Within DFT (r2SCAN), a neutral Ru vacancy (5-fold site) in LaRu2Sb2 (P4/nmm) (30-atom cell) is found to have an average outward relaxation of the first-neighbor shell around the defect of -0.007 Å and a largest displacement of a host atom of 0.057 Å.
Within HISS, ordered Ba0.8Ca0.2Te (#166) is found to have a calculated Eg (direct) of 3.026 eV.
La4SnSe3 (#139) was studied in vdW-DF-C09, where its D(E) averaged from about 0.2 eV below to about 0.2 eV above EF equals 0.460 states/eV per atom.
Within hybrid DFT (HSE06), the (010) surface of GaAl2P2Sb (Cm) (10.0 Å film) is found to have a surface energy σ of 0.73 J/m2.
Within DFT (PBEsol), GaAl2AsSb2 (100) (#119) (10.6 Å thick film) is found to have a CBM depth below vacuum of 4.37 eV.
Within SOGGA, thallium(I) triiodide (010) (#62) (15.5 Å thick film) is found to have a calculated band-gap energy of 1.69 eV.
The (110) surface of VPd2Cu (P4/mmm) (3.8 Å film) was studied in hybrid DFT (HSE06), where its work function φ equals 4.57 eV.
Within hybrid DFT (HSE06), Ra2YMoO6 (110) (#225) (6.0 Å thick film) is found to have a D(E) averaged from about 0.2 eV below to about 0.2 eV above EF of 0.507 states/eV per atom.
In2AlBSb4 (010) (#8) (6.4 Å thick film) was studied in hybrid DFT (HSE06) (remark: doubtful: it includes the strain energy of another functional's geometry), where its surface energy σ equals 0.42 J/m2.
A Nb-on-Ta substitution in TaVMo6 (#123) (1 out of 4) was studied in DFT (PBEsol), where its substitution energy equals 0.13 eV.
Fe3AlGe (#166) was studied in MACE-MPA-0 (machine-learned potential) (remark: without LO-TO splitting), where its highest Γ-point phonon frequency equals 325 cm⁻¹.
Within DFT (r2SCAN), the (010) surface of Hf2ZnSi (P21/m) (9.2 Å film) is found to have an average distance from each atom to its closest neighbor of 2.572 Å, a film thickness measured between the outermost atomic centers of 7.777 Å and a closest atom–atom distance of 2.396 Å.
Within DFT (r2SCAN), Y3PtGa3Sn2 (10-10) (#189) (6.3 Å thick film) (remark: doubtful) is found to have a D(E) averaged from about 0.2 eV below to about 0.2 eV above EF of 0.426 states/eV per atom.
Within WC, Cu2PdGeSe4 (I-42m) is found to have a D(E) averaged from about 0.4 eV below to about 0.4 eV above EF of 0.564 states/eV per atom.
A (001) film of FeRh2Al8 (about 11 Å thick (on the ordered crystal's own axes)) was studied in DFT (r2SCAN) (remark: not the ground state), where its D(E) averaged from about 0.2 eV below to about 0.2 eV above EF equals 0.260 states/eV per atom and its maximum spin magnetic moment on a single atom equals 1.627 μ_B.
Within DFT (LDA), PtNi2 (#63) is found to have a D(E) averaged from about 0.2 eV below to about 0.2 eV above EF of 1.673 states/eV per atom, a spin polarization around the Fermi energy of -53.95 % and a maximum spin magnetic moment on a single atom of 0.679 μ_B.
Within MACE-MPA-0 (machine-learned potential), Pd2CuAgBr12 (C2/m) (remark: doubtful: it includes the strain energy of another functional's geometry) is found to have a ΔHf of -0.37 eV/atom.
Mg substituting for Sn in L12 Pd3Sn (Pm-3m) (1 in 8) was studied in optB86b-vdW, where its maximum spin magnetic moment on a single atom equals 0.000 μ_B.
Within rMS-RPBEl, L12 VCo3 is found to have a D(E) averaged from about 0.4 eV below to about 0.4 eV above EF of 0.736 states/eV per atom.
Within PBE0+SOC, NaLuRhSb (#44) is found to have a calculated band-gap energy of 0.85 eV.
Within DFT (r2SCAN), a Mo-on-Al substitution in zinc-blende aluminium phosphide (#216) (1 out of 27) (remark: doubtful) is found to have a substitution energy of 3.05 eV.
A neutral H interstitial defect in RhPd3Te6 (#146) (supercell size: 30 atoms) was studied in DFT (PBEsol), where its largest displacement of a host atom equals 0.201 Å.
Within PET-OMAD-S (machine-learned potential), a Ga-on-Al substitution in Ta4NiAl (#124) (1 out of 4) is found to have a substitution energy of -0.39 eV.
P substituting for N (site 1 of 3) in Ta2Nb4CN5 (P-6m2) (1 in 20) was studied in hybrid DFT (HSE06), where its D(E) averaged from about 0.4 eV below to about 0.4 eV above EF equals 0.225 states/eV per atom.